With r2SCAN+rVV10//rev-vdW-DF2, we obtain for the reaction Ir(cyclo[CCH2CH2CHCHCH2CH2CH])* → Ir* + cyclo[CCH2CH2CHCHCH2CH2CH]* on Ir(211) (remark: the same calculation in rev-vdW-DF2 missed its lab check; a much lower path may exist) an E_a from the adsorbed reactant of 1.94 eV.
Calculations on the decomposition of surface-bound CHNH2 to surface-bound CNH2 and hydrogen adatom on Ru(0001) with optB88-vdW//rev-vdW-DF2 (remark: the same calculation in rev-vdW-DF2 missed its lab check) yield an E_a from the adsorbed reactant of 0.21 eV.
Calculations on scission of CH3CCH* into CH3CC* and H* on the (011) face of IrSi terminated by Si (axes b < a < c) with r2SCAN+rVV10//rev-vdW-DF2 (remark: the same calculation in rev-vdW-DF2 missed its lab check) yield an E_a from the adsorbed reactant of 1.18 eV and an apparent activation barrier, referenced to the gas-phase reactant of -1.37 eV.
With optB88-vdW//rev-vdW-DF2, we obtain for Ti(CH2)Cl3 dissociation into TiCl3 and CH2 on the Al-terminated (110) surface of γ-TiAl (remark: the same calculation in rev-vdW-DF2 missed its lab check; the saddle has no imaginary mode on a rigid slab) an E_a from the adsorbed reactant of 0.22 eV.
With rev-vdW-DF2, we obtain for the reaction CHC* → C2* + H* on Si-terminated hexagonal MoSi2(10-11) (remark: this method missed its lab check; the barrier may be too low, as DFT didn't follow the whole path) an E_a from the adsorbed reactant of 1.75 eV.
With RPBE//rev-vdW-DF2, we obtain for the decomposition of surface-bound RhCl(PF3)2 to surface-bound Rh(PF3)2 and chlorine adatom on Rh(111) (remark: it probably has a faster way to split; the top lies below the separated reactants or products) an E_a from the adsorbed reactant of -0.13 eV and an apparent activation barrier, referenced to the gas-phase reactant of -1.61 eV.
Calculations on the decomposition of CoH(PF3)4* to Co(PF3)4* + H* over Al/Co-terminated CoAl(110) in the presence of coadsorbed PF3 (1.9 nm⁻²) (A = 1.6 nm²) with rev-vdW-DF2 (remark: this method missed its lab check on clean surfaces' barriers; the program warned about an electronic state) yield an E_a from the adsorbed reactant of 0.42 eV, an apparent activation barrier, referenced to the gas-phase reactant of -0.27 eV and a change in transition-state energy from the clean surface, with both energies relative to the gas of -0.04 eV.
With rev-vdW-DF2, we obtain for SiH2Cl2(ads) → SiH2Cl(ads) + Cl(ads) on C54-TiSi2(131) (Si/Ti termination, a < b < c) (remark: this method missed its lab check; it probably has a faster way to split) an E_a from the adsorbed reactant of 0.36 eV and an apparent activation barrier, referenced to the gas-phase reactant of -1.29 eV.
With rev-vdW-DF2, we obtain for the reaction Ni(dmap)* → Ni(CH3N(CH2)CH2CH(CH3)O)* + H* on Ni-terminated δ-Ni2Si(100) (axes b < a < c) (dmap: 1-dimethylamino-2-propoxide) (remark: this method missed its lab check; the barrier may be too low, as DFT didn't follow the whole path) an E_a from the adsorbed reactant of 1.14 eV.
Calculations on *SiI3CH2CHCH2 → *SiI2CH2CHCH2 + *I on NiSi2(111) (Si-terminated) with optB88-vdW//rev-vdW-DF2 (remark: the same calculation in rev-vdW-DF2 missed its lab check) yield an E_a from the adsorbed reactant of 0.57 eV and an apparent activation barrier, referenced to the gas-phase reactant of -0.85 eV.
With r2SCAN+rVV10//rev-vdW-DF2, we obtain for the splitting of surface-bound BCl into adsorbed boron and chlorine atoms on Mo(111) (remark: the same calculation in rev-vdW-DF2 missed its lab check; the saddle has no imaginary mode on a rigid slab; the saddle is mainly another motion than the bond's breaking; the top lies below the separated reactants or products) an E_a from the adsorbed reactant of -0.01 eV.
Calculations on the dissociation of adsorbed CoH into adsorbed Co and adsorbed H on Co/Si-terminated CoSi(100) with RPBE//rev-vdW-DF2 (remark: the top lies below the separated reactants or products) yield an E_a from the adsorbed reactant of 0.35 eV.
Calculations on the reaction AlH3(N(CH3)3)* → AlH3* + N(CH3)3* on Al/Ni-terminated NiAl(110) precovered with 2.4 acac per nm² (1.64 nm² cell, acac: acetylacetonate) with RPBE//rev-vdW-DF2 yield an E_a from the adsorbed reactant of 0.12 eV and an apparent activation barrier, referenced to the gas-phase reactant of 0.21 eV.
With RPBE//rev-vdW-DF2, we obtain for the reaction CHOH* → CH* + OH* on Al-terminated θ-CuAl2(001) an E_a from the adsorbed reactant of 0.33 eV.
With RPBE//rev-vdW-DF2, we obtain for *COOH → *CO2 + *H on Mo5Si3(110) (Si-terminated) an E_a from the adsorbed reactant of 0.93 eV.
With rev-vdW-DF2, we obtain for the reaction W(C2H5)Cl4* → W(C2H4)Cl4* + H* on W(110) (remark: this method missed its lab check) an E_a from the adsorbed reactant of 0.90 eV.
Calculations on *SiHN(CH3)2 → *N(CH3)2 + *SiH on the Si-terminated (111) facet of CoSi2 with optB88-vdW//rev-vdW-DF2 (remark: the same calculation in rev-vdW-DF2 missed its lab check) yield an E_a from the adsorbed reactant of 0.53 eV.
Calculations on the elementary step SiIN(C(CH3)(NCH3))(CH3)* → SiI* + Me-amd* over Si-terminated RhSi(011) (structure type MnP, b < a < c setting) (Me-amd: N,N'-dimethylacetamidinate) with RPBE//rev-vdW-DF2 yield an E_a from the adsorbed reactant of 0.66 eV.
With rev-vdW-DF2, we obtain for the reaction Mo(NH2)Cl4* → Mo(NH2)Cl3* + Cl* on Mo/N-terminated β-Mo2N(001) (remark: this method missed its lab check) an E_a from the adsorbed reactant of 0.27 eV.
With rev-vdW-DF2, we obtain for the surface step SiH3Cl(ads) → SiH3(ads) + Cl(ads) on CsCl-structured RuSi(110) with mixed Ru/Si termination (remark: this method missed its lab check; the saddle has no imaginary mode on a rigid slab; it probably has a faster way to split) an E_a from the adsorbed reactant of 0.80 eV and an apparent activation barrier, referenced to the gas-phase reactant of -0.89 eV.
Calculations on CH3CN* → CH2CN* + H* on Ni/Si-terminated NiSi(111) with RPBE//rev-vdW-DF2 yield an E_a from the adsorbed reactant of 1.20 eV and an apparent activation barrier, referenced to the gas-phase reactant of 0.32 eV.
Calculations on Hf(NH2)Cl(a) → HfCl(a) + NH2(a), HfN(100), Hf/N termination with r2SCAN+rVV10//rev-vdW-DF2 (remark: the same calculation in rev-vdW-DF2 missed its lab check; the program warned about an electronic state) yield an E_a from the adsorbed reactant of 1.63 eV.
With optB88-vdW//rev-vdW-DF2, we obtain for the reaction CH3C(CH3)NC(CH3)(O)O* → CH3C(CH3)NC(CH3)O* + O* on Cu(111) (remark: the same calculation in rev-vdW-DF2 missed its lab check) an E_a from the adsorbed reactant of 0.26 eV.
Calculations on the reaction AlCpI2* → AlI2* + (Cp)* on Al/Rh-terminated RhAl(110) with RPBE//rev-vdW-DF2 (remark: close to its periodic image, so may depend on the cell's size; the barrier may be far too high, as the path may not begin at the reactant's lowest pose; only an estimate, as no saddle converged) yield an E_a from the adsorbed reactant of 1.10 eV and an apparent activation barrier, referenced to the gas-phase reactant of 0.12 eV.
Calculations on *CH3NH2 → *CH3NH + *H on TaSi2(10-12) (Si-terminated) with r2SCAN+rVV10//rev-vdW-DF2 (remark: the same calculation in rev-vdW-DF2 missed its lab check) yield an E_a from the adsorbed reactant of 0.96 eV and an apparent activation barrier, referenced to the gas-phase reactant of -0.17 eV.
Calculations on the reaction acac* → CH3CCHC(CH3)O* + O* on Al/Sc-terminated Al3Sc(111) (acac: acetylacetonate) with RPBE//rev-vdW-DF2 yield an E_a from the adsorbed reactant of 0.64 eV.
Calculations on Ta(NH)Cl* → TaCl* + NH* on TaN(10-11) (ε phase, N-term.) with r2SCAN+rVV10//rev-vdW-DF2 (remark: the same calculation in rev-vdW-DF2 missed its lab check; the saddle has no imaginary mode on a rigid slab) yield an E_a from the adsorbed reactant of 0.88 eV.
Calculations on the surface reaction cyclo[C(CH3)CH2CH2CH2CH](ads) → cyclo[C(CH3)CH2CH2CHCH](ads) + H(ads) on ScSi(010) with Sc/Si termination (cell with c < a < b) with RPBE//rev-vdW-DF2 (remark: the program warned about an electronic state; the reactant is unbound in this method, so this means little) yield an E_a from the adsorbed reactant of 0.88 eV.
Calculations on *Nb(CH2)(CH3) → *Nb(CH3) + *CH2 on the Si-terminated (10-12) facet of NbSi2 with rev-vdW-DF2 (remark: this method missed its lab check) yield an E_a from the adsorbed reactant of 0.75 eV.